Simulation summary

- MeSO3H adsorbed on dried amorphous SiO2, with strained, exposed Si and 1.4 free OH per nm², coverage 0.69 per nm², reacted: split into CH3SO3 (on Si) and H (on O), 1 O-H bond opened: r2SCAN+rVV10 (remark: this method missed its lab check; one small patch, and a learned potential made the glass; the surface is metastable, as it has a lower form; other products may be lower) adsorption energy with surface reaction, referenced to the gas-phase molecule (exothermic negative) -3.11 eV
- AlMe3/Si(100)-(2×1):Cl with one Cl on each dimer atom, coverage 0.85 per nm², reacted: split into AlC2H6Cl (with Cl from the surface, unbound) and CH3 (on Si), 1 Al-C bond opened: r2SCAN+rVV10 (remark: not checked against measurements; counts from the monomer, though the vapour can be largely dimers; other products may be lower) adsorption energy with surface reaction, referenced to the gas-phase molecule (exothermic negative) -1.43 eV